Calculated properties

When tricarbonyl(trimethylenemethane)ruthenium adsorbed on a full inhibitor layer of 1-octanethiol (bound by OctSH → C8H17S* + ½ H2; 5.7 per nm²), less one molecule per cell, on bare Ru(0001) (1.57 nm² cell, gas at 10 Pa) is calculated with transition-state theory on optB88-vdW//r2SCAN+rVV10 (remark: not checked against measurements; the reference layer relaxed to a lower form; with estimated vibrations), the lg θ_eq for molecular adsorption at 250 °C, with no reactions considered is -9.9. When the reaction C8H11O3Si* + H* → C8H12O3Si at a full inhibitor layer of trimethoxy(phenyl)silane (bound by SiPh(OMe)3 + H* → SiC8H11O2* + CH4O; 2.5 per nm²) on a-HfO2 (6.7 OH/nm²) (1.19 nm² surface unit cell) is calculated with transition-state theory on rev-vdW-DF2//r2SCAN+rVV10 (remark: r2SCAN+rVV10 missed its lab check on layers' densities and losses; an unconfirmed saddle; one patch of a glass that a learned potential made; with estimated vibrations), the Arrhenius activation energy for the forward reaction (250 °C) is 1.07 eV, the base-10 logarithm of the forward rate constant in s⁻¹ at 250 °C is 2.7 and the lg(k_rev/s⁻¹), T = 250 °C is 8.0. When the reaction O-H* + Ru(acac)2(CO)2 → O-Ru(acac)(CO)2* + Hacac (Ru(acac)2(CO)2 = bis(acetylacetonato)dicarbonylruthenium) at a full inhibitor layer of acetic acid (bound by AcOH + OH* → C2H3O2* + H2O; 0.7 per nm²) on methylated a-SiO2 representing SiOCH, with surface densities of 2.8 nm⁻² for Si-CH3 and 1.4 nm⁻² for OH (1.45 nm² surface unit cell) is calculated with r2SCAN+rVV10 (remark: not checked against measurements; from a constrained structure, not a true saddle; one patch of a glass that a learned potential made; the slab may have a lower form; the top may be a constrained point on the way into the layer), the transition-state level, with the zero of energy at the separated reactants is 1.03 eV and the transition-state energy difference between the inhibited and uninhibited surfaces (inhibited − uninhibited, each at its best site) is 0.74 eV. We ran optB88-vdW//r2SCAN+rVV10 on the reaction Ru(cymene)(chd) → Ru(cymene)* + chd (with further changes of bonds; Ru(cymene)(chd) = (1,3-cyclohexadiene)(p-cymene)ruthenium) on TiN(111), with a full layer of O in the places of the next N, and H on one O in three (0.93 nm² cell) (remark: r2SCAN+rVV10 missed its lab check on barriers; crowded by its periodic images; other bonds change too) and found that its activation energy from the adsorbed state is 1.82 eV and its transition-state level, with the zero of energy at the separated reactants is 0.29 eV. We ran transition-state theory on optB88-vdW//r2SCAN+rVV10 on the reaction Ru(tmm)(CO)3 → Ru(CO)3* + tmm* (Ru(tmm)(CO)3 = tricarbonyl(trimethylenemethane)ruthenium) at a full inhibitor layer of isopropanol (bound by iPrOH → C3H7O* + ½ H2; 3.4 per nm²), less one molecule per cell, on clean (111) surface of copper (cell footprint 1.48 nm², gas pressure set to 10 Pa) (remark: not checked against measurements; from a constrained structure, not a true saddle; the inhibitors move aside, over an unknown barrier; the top may be a constrained point on the way into the layer; with estimated vibrations) and found that its log10 of the forward rate constant from the adsorbed state (s⁻¹) at 250 °C is 10.2, its lg(k_rev/s⁻¹), T = 250 °C is 7.5 and its log₁₀ of the forward reaction rate per surface site (s⁻¹) at 250 °C, back reaction ignored is -3.9. When the reaction Hf(NMe2)4 → Hf(NMe2)3* + NMe2* (Hf(NMe2)4 = tetrakis(dimethylamido)hafnium) at a full inhibitor layer of (dimethylamino)dimethyl(octyl)silane (bound by SiMe2(nOct)(NMe2) → SiC11H26N* + CH3*; 1.3 per nm²) on clean (110) surface of tungsten (1.48 nm² surface unit cell) is calculated with optB88-vdW//r2SCAN+rVV10 (remark: not checked against measurements; an unconfirmed saddle; its electronic state is in doubt; the inhibitors move aside, over an unknown barrier), the activation energy from the adsorbed state is 2.09 eV. We ran transition-state theory on rev-vdW-DF2//r2SCAN+rVV10 on the reaction Si-H* + HfCp(NMe2)3 → Si-NMe2* + HfH(C5H5)(NMe2)2 (HfCp(NMe2)3 = (cyclopentadienyl)tris(dimethylamido)hafnium) on 4H-SiC(0001) slab with every top-layer silicon atom terminated by one hydrogen atom (cell footprint 0.98 nm², gas pressure set to 10 Pa) (remark: this method missed its lab check on sticking probabilities; on the hexagonally stacked one of this polytype's two terraces; with estimated vibrations) and found that its base-10 logarithm of the per-site net rate in s⁻¹ at 150 °C, assuming no competing reactions is -32.6, its base-10 logarithm of the per-site net rate in s⁻¹ at 250 °C, assuming no competing reactions is -27.2, its base-10 logarithm of the per-site net rate in s⁻¹ at 350 °C, assuming no competing reactions is -23.5 and its base-10 logarithm of the per-site net rate in s⁻¹ at 450 °C, assuming no competing reactions is -20.8.